DFT results

Formula & Space group & Case & Functional & Remark & Result & measured \\
\hline
ScPtAuCu & Pmmm & on the lattice of ScPtNiCu & PBEsol & - & D(E) averaged from about 0.2 eV below to about 0.2 eV above E$_F$ 0.621 states/eV per atom; average band velocity magnitude at E$_F$ 3.568 10⁵ m/s; isotropic shear modulus μ (Hill approximation) 69.46 GPa; Hill-averaged Young's modulus 192.9 GPa; ν (Hill average) 0.389; speed of sound (longitudinal, polycrystalline) 5.022 km/s & - \\
NiTiGe & P$\bar{6}$2m, #189 & - & HSE06 & - & D(E) averaged from about 0.2 eV below to about 0.2 eV above E$_F$ 0.327 states/eV per atom & - \\
PdZn$_6$Co & P4/mmm, #123 & at 10 GPa & r2SCAN & - & D(E) averaged from about 0.2 eV below to about 0.2 eV above E$_F$ 0.449 states/eV per atom & - \\
Al$_3$Fe$_2$RhTa$_3$ & P$\bar{6}$2m, #189 & - & PBEsol & doubtful: the average over energy may be far from the value at the Fermi level itself, and can even change the other way & D(E) averaged from about 0.2 eV below to about 0.2 eV above E$_F$ 0.660 states/eV per atom & - \\
Co$_2$WHf$_3$Ge$_3$ & Amm2, #38 & cell parameters taken from Ti$_3$WCo$_2$Ge$_3$ & r2SCAN & - & D(E) averaged from about 0.2 eV below to about 0.2 eV above E$_F$ 0.469 states/eV per atom & - \\
In2Se & Fmm2 & on the lattice of In2Te & vdW-DF3-opt1 & - & D(E) averaged from about 0.2 eV below to about 0.2 eV above E$_F$ 0.152 states/eV per atom; average band velocity magnitude at E$_F$ 5.504 10⁵ m/s & - \\
In$_5$AgCu$_3$ & I$\bar{4}$m2, #119 & - & WC & - & D(E) averaged from about 0.2 eV below to about 0.2 eV above E$_F$ 0.315 states/eV per atom & - \\
Sn4C3O & Cmmm & - & optPBE-vdW & - & D(E) averaged from about 0.2 eV below to about 0.2 eV above E$_F$ 0.198 states/eV per atom & - \\
Ga$_2$CuAu$_2$La & P$\bar{3}$m1, #164 & cell parameters taken from LaAu$_2$AgGa$_2$ & r2SCAN & doubtful: this method may have relaxed the cell to another structure than the given one & D(E) averaged from about 0.2 eV below to about 0.2 eV above E$_F$ 0.485 states/eV per atom & - \\
Ag2Au6GeSb & C2 & - & OFR2 & - & D(E) averaged from about 0.2 eV below to about 0.2 eV above E$_F$ 0.256 states/eV per atom & - \\
InAuPdZr & F$\bar{4}$3m, #216 & ε$_{biax}$ = -2% in the (111) plane & vdW-DF-C09 & - & D(E) averaged from about 0.2 eV below to about 0.2 eV above E$_F$ 0.435 states/eV per atom; average band velocity magnitude at E$_F$ 5.786 10⁵ m/s & - \\
Ta4Ir & I4/m & - & MGGAC & - & D(E) averaged from about 0.2 eV below to about 0.2 eV above E$_F$ 0.551 states/eV per atom & - \\
InZr$_4$MgC$_2$ & P$\bar{6}$m2, #187 & - & r2SCAN & - & D(E) averaged from about 0.2 eV below to about 0.2 eV above E$_F$ 0.556 states/eV per atom & - \\
Cr2Fe & P-3m1 & - & AM05 & - & D(E) averaged from about 0.2 eV below to about 0.2 eV above E$_F$ 1.038 states/eV per atom; average band velocity magnitude at E$_F$ 3.205 10⁵ m/s; spin polarization around the Fermi energy 36.56 %; largest local magnetic moment (spin contribution) 1.761 Bohr magnetons & - \\
CrV$_2$WN$_4$ & Cmmm, #65 & - & PBEsol & - & D(E) averaged from about 0.2 eV below to about 0.2 eV above E$_F$ 0.736 states/eV per atom; spin polarization around the Fermi energy -5.31 %; largest local magnetic moment (spin contribution) 2.061 Bohr magnetons & - \\
PdPtSi & Amm2, #38 & uniaxial ε_[100] = +3%, ε$_⊥$ = 0 & TPSS & - & D(E) averaged from about 0.2 eV below to about 0.2 eV above E$_F$ 0.227 states/eV per atom & - \\
In$_2$S (indium(I) sulfide) & Fmm2, #42 & - & r2SCAN & - & D(E) averaged from about 0.2 eV below to about 0.2 eV above E$_F$ 0.227 states/eV per atom; average band velocity magnitude at E$_F$ 6.884 10⁵ m/s & - \\
Zr2Si & P-62m & - & r2SCAN & - & D(E) averaged from about 0.2 eV below to about 0.2 eV above E$_F$ 0.637 states/eV per atom; ΔE (vs. P4/nmm phase) -68.83 meV/atom & - \\
CeRuBiO & P4/nmm & - & MS1 & - & D(E) averaged from about 0.2 eV below to about 0.2 eV above E$_F$ 0.718 states/eV per atom; spin polarization around the Fermi energy 44.68 %; largest local magnetic moment (spin contribution) 0.856 Bohr magnetons & - \\
PbRu$_2$Y$_3$ & P4/mmm, #123 & - & PBEsol & - & D(E) averaged from about 0.2 eV below to about 0.2 eV above E$_F$ 0.606 states/eV per atom & - \\
GaCu$_2$AuS$_4$ & I$\bar{4}$2m, #121 & ε$_{biax}$ = -2% in the (001) plane & AM05 & - & D(E) averaged from about 0.2 eV below to about 0.2 eV above E$_F$ 0.638 states/eV per atom & - \\
PbO$_2$ (lead dioxide) & I4$_1$/amd, #141 & ε$_{biax}$ = +1% in the (100) plane & WC & - & D(E) averaged from about 0.2 eV below to about 0.2 eV above E$_F$ 0.609 states/eV per atom; energy difference ΔE with respect to the unstrained lattice 1.990 meV/atom; half-trace of the in-plane stress tensor (compression negative) 1.702 GPa & - \\
Ca2Au4GaGe3 & P-4m2 & +0.5% uniaxial strain along [001] & r2SCAN-L & - & D(E) averaged from about 0.2 eV below to about 0.2 eV above E$_F$ 0.414 states/eV per atom & - \\
cubic perovskite lanthanum ferrite & - & - & LDA & - & D(E) averaged from about 0.2 eV below to about 0.2 eV above E$_F$ 0.541 states/eV per atom; spin polarization around the Fermi energy -62.71 %; largest local magnetic moment (spin contribution) 2.405 Bohr magnetons & LaFeO3 (Pnma): ordered moment = 4.6 μB (for Fe) \\